First-principles data

| Compound | Case | Theory | Remark | E_HOMO − E_vac of the slab [eV] | E_CBM − E_vac of the slab [eV] |
|---|---|---|---|---|---|
| amorphous SiO2 with 4.1 OH/nm² | full inhibitor layer of p-toluidine (bound by toluidine + OH* → C7H8N* + H2O), A = 1.45 nm², θ = 3.4 molecules nm⁻² | r2SCAN+rVV10 | one patch of a glass that a learned potential made; the full layer is unfavourable at 200 °C and 100 Pa; the slab has a lower form; this layer may not form | -4.84 | -1.20 |